| Crystal | Symmetry | System | Theory | Result |
|---|---|---|---|---|
| MgAlInSiO₆ | R3, No. 146 | - | PBEsol | volume 10 Å³/atom |
| B₃N₂As | Fmm2, No. 42 | at the lattice parameters of B₃N₂P | rev-vdW-DF2 | computed band gap 0.0 eV |